crystal & symmetry & case & theory & remark & result \\
\hline
CrB4 & Immm & - & PBEsol+DMFT & - & largest lasting moment of a d shell in the paramagnet 0.094 μB; largest instantaneous moment of a d shell 1.779 μB; mass enhancement of the quasiparticles 1.108 \\
SnGe3Si2N8 & C2/m & neutral Ge vacancy (6-fold site), 28-atom cell & PBEsol+D3(BJ) & doubtful: the moment doesn't fit the electron count, so bands are partly filled on this k-mesh & net spin moment of the cell 2.491 μB; largest spin moment on one atom 0.313 μB \\
Al$_2$HfIr & Cmcm & (0 1 0) facet, film thickness 14.3 Å & r2SCAN & - & surface energy 2.0 J/m² \\
GeNi$_5$ & Cmmm & (1 0 0) facet, film thickness 7.1 Å & r2SCAN & - & surface energy 2.2 J/m² \\
AsTe$_2$ & P2$_1$ & - & MS0 & - & theoretical gap between filled and empty levels 0.022 eV \\
Pt2Cu & - & (0001) film, about 13 Å thick, with Ni for the outermost Pt & PBEsol+SOC & - & density of states within about 0.2 eV of the Fermi level 1.444 states/eV per atom; largest spin moment on one atom 0.579 μB; largest orbital moment on one atom, in size 0.073 μB \\
MoO$_8$VW$_2$ & Cmm2 & (0 1 0) facet, film thickness 10.2 Å & r2SCAN & - & surface energy 1.4 J/m² \\
LaTe$_3$Zr & C2/m & (0 0 1) facet, film thickness 9.4 Å & PBEsol & - & work function 4.6 eV \\